DFT (r2SCAN) run on iridium (space group Fm3̄m), (111)[11̄0] shear loading, all other σij = 0 (remark: past the first instability in r2SCAN) finished: strain energy (at 12.2% shear strain) = 130.9 meV/atom, strain energy (at 14% shear strain) = 165.1 meV/atom, strain energy (at 15.8% shear strain) = 199.6 meV/atom, strain energy (at 17.5% shear strain) = 233.0 meV/atom